Simulation summary

We ran r2SCAN with HSE06 band edges on largely disordered RuTl on amorphous Al2O3 with 7 O/nm² between them (remark: a learned potential made the glass; doubtful) and found that its EF − Ev at the interface is 3.245 eV.

We ran r2SCAN with HSE06 band edges on the a-ZrO2–La3Pt interface (remark: a learned potential made the glass; doubtful) and found that its EF − Ev at the interface is 4.37 eV.

When a-Al0.7Ti0.3O1.65 deposited on 4H-SiC is calculated with r2SCAN with hybrid band edges (remark: a learned potential made the glass), the valence-edge offset (barrier for holes) is 2.868 eV.

When the a-ZrO2–crystalline VC interface, interfacial oxygen 7 nm⁻² is calculated with r2SCAN with HSE06 band edges (remark: a learned potential made the glass; doubtful), the EF − Ev at the interface is 3.646 eV.

We ran r2SCAN with HSE06 band edges on the a-ZrO2–crystalline TiAlN2 interface, interfacial oxygen 4.5 nm⁻² (remark: a learned potential made the glass; doubtful) and found that its EF − Ev at the interface is 3.205 eV.

We ran r2SCAN with hybrid band edges on a-Ho0.7Si0.3O1.65 deposited on GaN (remark: a learned potential made the glass; 4f levels left out) and found that its valence-edge offset (barrier for holes) is 1.076 eV.

When the a-HfO2–crystalline Mo3Tl interface, interfacial oxygen 7 nm⁻² is calculated with r2SCAN with HSE06 band edges (remark: a learned potential made the glass; doubtful), the EF − Ev at the interface is 3.206 eV.

When crystalline Ru3W on amorphous HfO2 is calculated with r2SCAN with HSE06 band edges (remark: a learned potential made the glass; doubtful), the EF − Ev at the interface is 3.638 eV.

When Fd-3m LaRh2(111) on R-3m Bi2Se3(0001) is calculated with r2SCAN+rVV10 with HSE06 band edges (remark: this method failed a lab check: a barrier's change between two metals on one substrate), the EF − Ev at the interface is 0.69 eV.

When the a-ZrO2–largely disordered PbTa interface, interfacial oxygen 7 nm⁻² is calculated with r2SCAN with HSE06 band edges (remark: a learned potential made the glass; doubtful), the EF − Ev at the interface is 3.57 eV.

When the a-Al2O3–V3Ti interface is calculated with r2SCAN with HSE06 band edges (remark: a learned potential made the glass; doubtful), the EF − Ev at the interface is 4.568 eV.

We ran r2SCAN+rVV10 with HSE06 band edges on monolayer PbI2 contacted by As(0001) (remark: this method failed a lab check: a barrier's change between two contacts, against spectra) and found that its EF − Ev at the interface is 2.397 eV.